Calculated properties

CoTi$_{2}$ [I4/mmm] by HSE06 => density of states within about 0.4 eV of the Fermi level 0.569 states/eV per atom, spin polarisation near the Fermi level 16.31 %, largest spin moment on one atom 1.653 μB
NiGe [P6/mmm], (10-10) surface, 10.0 Å film by r2SCAN => mean distance to the nearest neighbour 2.398 Å, distance between the film's outermost nuclei 8.551 Å, shortest distance between two atoms 2.316 Å